DFT results

HISS run on missing O atom near the interface of amorphous HfO₂ with amorphous In₃GaZn₂O₈, 0.7 Å deep in the a-In₃GaZn₂O₈ layer measured from interface 2, bonded to 1 Hf and 3 In (remark: one site in one model; the glass itself may hold the carrier; not converged with the cell's size; a lower structure may be missing; the same calculation in HSE06 missed its lab check) finished: transition level above valence band of amorphous In3GaZn2O8 (+2/0) = 3.13 eV
HISS run on O-deficient site (V_O) with added N close to the a-Al₂O₃/a-In₃GaZn₂O₈ interface, in the amorphous In₃GaZn₂O₈, 2.6 Å away from interface 1 (remark: one site in one model; includes a wider rearrangement of the stack; the same calculation in HSE06 missed its lab check) finished: transition level above valence band of amorphous In3GaZn2O8 (+3/+2) = 1.67 eV, transition level above valence band of amorphous In3GaZn2O8 (+2/0) = 2.05 eV, transition level above valence band of amorphous In3GaZn2O8 (+2/-1) = 2.01 eV